amorphous SiO2 with 4.1 OH per nm², WCl5 adsorbed on a full inhibitor layer of (dimethylamino)trimethylsilane (bound by SiMe3(NMe2) + H* → SiC3H9* + C2H7N; 2.8 per nm²), less one molecule per cell,, 1.45 nm² cell
functional: rev-vdW-DF2//r2SCAN+rVV10
remark: not checked against measurements; one patch of a glass that a learned potential made; the slab has a lower form
molecular adsorption energy, E(surface + molecule) − E(surface) − E(molecule): -0.65 eV